Relaxed structures from a DFT study of these cases:
- an inhibitor layer of trimethoxy(propyl)silane (bound by Si(nPr)(OMe)3 → SiC6H15O3* + ½ H2) on bare cubic TaN(100), distorted
- a full inhibitor layer of trimethoxy(propyl)silane (bound by Si(nPr)(OMe)3 → SiC6H15O3* + ½ H2) on bare cubic TaN(100), distorted

They can include metastable forms and reference structures, such as a clean host or a free molecule. Learned potentials proposed many of the starting structures, and made any amorphous part.

A slab (C6H15N48O3SiTa48), relaxed in r2SCAN+rVV10 with the first 32 atoms held:
121
Lattice="12.4087 0 0 0 12.4087 0 0 0 25" pbc="T T F"
N 0 0 6
N 3.102 0 6
N 6.204 0 6
N 9.306 0 6
Ta 1.551 1.551 6
Ta 4.653 1.551 6
Ta 7.755 1.551 6
Ta 10.858 1.551 6
N 0 3.102 6
N 3.102 3.102 6
N 6.204 3.102 6
N 9.306 3.102 6
Ta 1.551 4.653 6
Ta 4.653 4.653 6
Ta 7.755 4.653 6
Ta 10.858 4.653 6
N 0 6.204 6
N 3.102 6.204 6
N 6.204 6.204 6
N 9.306 6.204 6
Ta 1.551 7.755 6
Ta 4.653 7.755 6
Ta 7.755 7.755 6
Ta 10.858 7.755 6
N 0 9.306 6
N 3.102 9.306 6
N 6.204 9.306 6
N 9.306 9.306 6
Ta 1.551 10.858 6
Ta 4.653 10.858 6
Ta 7.755 10.858 6
Ta 10.858 10.858 6
Ta 9.149 0 8.114
N 4.615 1.357 8.096
N 10.845 1.394 8.136
N 1.645 1.731 8.101
N 7.788 1.736 8.131
Ta 9.476 3.115 8.106
N 1.646 4.487 8.111
N 7.78 4.479 8.129
N 4.612 4.844 8.102
Ta 9.158 6.204 8.112
N 4.632 7.589 8.12
N 10.859 7.584 8.116
N 7.764 7.929 8.14
N 1.521 7.966 8.07
Ta 3.279 9.315 8.133
Ta 9.451 9.316 8.126
N 1.54 10.67 8.104
N 7.756 10.686 8.127
N 4.642 11.035 8.085
N 10.85 11.065 8.101
Ta 0.159 0.019 8.202
Ta 6.301 0.009 8.226
Ta 3.35 3.102 8.151
Ta 6.079 3.1 8.187
Ta 12.35 3.112 8.209
N 10.853 4.829 8.158
Ta 0.151 6.197 8.22
Ta 6.29 6.203 8.226
Ta 2.916 6.259 8.161
Ta 6.03 9.302 8.204
Ta 2.901 12.367 8.17
Ta 12.271 9.338 8.257
Ta 4.784 1.478 10.215
Ta 7.661 1.461 10.239
Ta 1.443 1.64 10.213
Ta 11 1.67 10.237
Ta 1.438 4.546 10.224
Ta 4.799 4.747 10.229
Ta 7.661 4.767 10.242
Ta 1.489 7.617 10.224
Ta 7.637 7.632 10.24
Ta 10.909 7.827 10.2
Ta 10.929 10.782 10.2
Ta 7.641 10.986 10.231
N 3.155 3.102 10.339
N 9.331 3.107 10.344
Ta 11.008 4.534 10.255
Ta 4.827 7.629 10.313
Ta 1.383 10.89 10.348
Ta 4.817 10.988 10.278
N 3.083 0.048 10.36
N 9.308 0.02 10.352
N 3.107 6.125 10.371
N 9.314 6.198 10.366
N 3.135 9.293 10.436
N 9.299 9.296 10.361
N 12.354 0.045 10.538
N 6.258 3.108 10.54
N 0.035 9.248 10.531
N 6.275 9.305 10.475
N 12.347 6.172 10.578
N 6.256 0.065 10.936
N 0.03 3.09 10.971
N 6.258 6.151 11.003
Si 3.054 9.346 12.207
O 1.897 7.911 12.276
O 4.371 10.625 12.318
O 4.324 8.135 12.485
H 11.082 10.827 12.535
C 1.707 10.543 12.659
H 2.101 11.496 13.024
H 2.709 6.211 13.14
H 4.111 0.089 13.177
H 6.065 9.023 13.206
H 0.944 6.439 13.33
C 1.913 6.943 13.311
H 0.193 9.117 13.266
C 11.697 11.043 13.431
C 4.561 11.524 13.402
H 11.959 12.101 13.382
H 5.873 7.276 13.504
C 5.356 8.235 13.469
C 0.508 10.132 13.517
H 5.631 11.661 13.562
H 2.078 7.434 14.275
H 11.015 10.884 14.27
H 4.093 11.119 14.302
H 4.916 8.448 14.447
H 0.807 10.102 14.575
